Simulation summary

We ran r2SCAN meta-GGA on Zr2PtPdCu2In2 (#115) and found that its unit-cell parameter a is 4.587 Å and its lattice parameter c is 6.533 Å. When Sb substituting for Se in K2HgSeTe (P21/m) (1 in 6) is calculated with HSE06 hybrid DFT, the unit-cell parameter a is 8.604 Å, the b-axis length is 4.532 Å, the lattice parameter c is 10.61 Å, the mean distance between the dopant and the closest atom is 2.649 Å and the relative change in volume per atom is 1.858 %.